- Ga3PAs2 (P3m1, #156): DFT-PBE formation enthalpy -0.36 eV/atom
- YGa4AlN6 (P3m1, #156): DFT-r2SCAN mh* (harmonic average over directions) 0.669 mₑ
- NbWO5 (Amm2, #38), lattice fixed to that of RuWO5: DFT-r2SCAN density of states within about 0.2 eV of the Fermi energy 0.354 states/eV per atom
- ZrGeSi (F222, #22), lattice fixed to that of TiGeSi: DFT-r2SCAN average nearest-neighbor distance ⟨dNN⟩ 2.563 angstrom, mean Zr-site bond distance (CN = 10) 2.735 angstrom